First-principles data

crystal	case	method	stable dopant charge state q (the only one) [e]
CuAu-ordered Ga0.5Al0.5As	Y_Ga center, an ordered alloy	HSE06	0.00